Calculated properties

1. trigonal SSe3Sn2 in P3m1, -1.5% (0001) biaxial strain: mBJ calculated minimum direct band gap 1.402 eV
2. tetragonal Ge2LuO6Ta in P4/mmm: PBEsol density ρ 7.306 g/cc, mean nearest-neighbour (NN) spacing 2.131 angstrom, cell length a 4.075 angstrom, unit-cell edge length c 8.175 angstrom, average nearest-neighbor distance at the 6-coordinate Lu site 2.072 angstrom
3. tetragonal NbO6Sr2Zr in I4/m, -2.4% (100) biaxial strain: LDA calculated band gap 0.00 eV
4. In2Ga2AlP5 in R3m, at 0.5 GPa: PBE+D3(BJ) CBM effective mass 0.10 m0
5. PdNi6 in Immm: PBE density of states N(E) averaged over approximately E_F ± 0.2 eV 1.576 states/eV per atom, spin polarisation in the vicinity of the Fermi level -79.57 %, highest spin moment of any atom 0.714 Bohr magnetons
6. orthorhombic C2Ge2Si3Zr in Cmm2: PBE density of states N(E) averaged over approximately E_F ± 0.2 eV 0.247 states/eV per atom
7. trigonal S8SnWZr2 in P3m1: r2SCAN density of states N(E) averaged over approximately E_F ± 0.4 eV 0.176 states/eV per atom
8. Cs2AgSbI6 in P4/mmm, at 6 GPa: PBE atomic volume 36.6 Å³/atom
9. tetragonal AlCoNi in I4mm, uniaxial [110] strain of +3%: SevenNet-l3i5 (machine-learned potential) (remark: doubtful: it relaxed to a cell whose proportions differ from the given one's by over 8%) atomic volume 11.6 Å³/atom
10. monoclinic AuS2Sb in C2/m, P = 1 GPa: PBE (remark: doubtful) average Fermi velocity 8.150 10⁵ m/s
11. tetragonal Li2S4SnZn in I-4: WC calculated band gap 2.02 eV [observed: Li2S4SnZn (phase not stated): band gap = 2.87 eV]
12. B2NP, sheet, uniaxial strain ε_xx = +0.8%, x ∥ shortest lattice vector: LAK (remark: doubtful: the differences between the cells may be largely numerical noise or rounding) CBM effective mass 0.60 m0
13. rock-salt CTi: AM05 incompressibility 267 GPa [observed: bulk modulus = 240.1 GPa]
14. orthorhombic CdCoF6Rb2 in Cmmm: PBE+U cell length a 6.178 angstrom, b-axis length 6.194 angstrom, unit-cell edge length c 8.644 angstrom
15. orthorhombic CrGeTe2 in Pnnm, -0.8% (001) biaxial strain: PET-OMat-S (machine-learned potential) atomic volume 25.7 Å³/atom
16. orthorhombic Hf3O8Zr in Pmm2, +0.8% (100) biaxial strain: PBEsol atomic volume 11.0 Å³/atom